Simulation summary

NaCoMnO4 (Pmmn, no. 59)
functional: DFT (r2SCAN)
shear modulus: 52 GPa
Young's modulus: 132 GPa

Cu9Al (Pmma)
functional: DFT (r2SCAN)
calculated band gap: 0.00 eV

GeNb5WSeS6 (Pm, no. 6)
functional: DFT (r2SCAN)
formation energy: -0.99 eV/atom

Y8Rh3Pd21 (Fm-3m, no. 225)
functional: DFT (r2SCAN)
density: 9.89 g/cm³
energy above competing phases: 34 meV/atom
cohesive energy: 5.04 eV/atom
states at Fermi level: 0.47 per eV per atom

Ga4As2O9 (Pmna, no. 53)
functional: DFT (r2SCAN)
formation energy: -1.77 eV/atom

Li2Ba2AgAsTe2 (P63mc, no. 186)
functional: r²SCAN+rVV10
density: 5.16 g/cm³
energy above competing phases: 41 meV/atom
cohesive energy: 3.66 eV/atom

Ca2Cu2Ga (Immm)
functional: DFT (PBEsol)
volume: 20.0 Å³/atom

Cr3Si-type Ti3Pt(111) slab
functional: DFT (r2SCAN)
surface energy: 2.19 J/m2